Calculated properties

formula  space group  case  method  result
Sc4In3N7  R-3m, #166  ordered R-3m structure with 43% unlike-atom pairs  DFT-PBEsol  relative energy taking the R-3m atomic ordering with 14% unlike-species pairs as zero 17.84 meV/atom
WMoO6  Pmma, #51  biaxially strained by -2% in the (100) plane  DFT-PBE  largest O–ligand distance in the first coordination shell 1.915 Å; out-of-plane strain ε⊥ for the (100) orientation 0.255 %
CdZnSSe  P3m1, #156  biaxially strained by +1.2% in the (0001) plane  SevenNet-0 (machine-learned potential)  min. optical phonon freq. at Γ (imag. as negative) 47.58 cm-1
ZnAl2O4 spinel  Fd-3m  +2.4% biaxial strain in the (001) plane, other dimensions held  PBEsol+U  mh* (harmonic average over directions) 1.444 m_0